Simulation summary

Compound  Space group  System  Theory  WF [eV]
tantalum silicide Ta3Si2  P4/mbm  (111) facet  r2SCAN meta-GGA  4.52
Ta-Mn-Pd compound TaMn2Pd9  P4/mmm  (113) facet  r2SCAN meta-GGA  4.80
Th2Cu2Sn  P4/mbm  (211) surface  r2SCAN meta-GGA  3.46
Ho-Pd-Be compound Ho2Pd6Be  Fm-3m  (311) facet  r2SCAN meta-GGA  3.97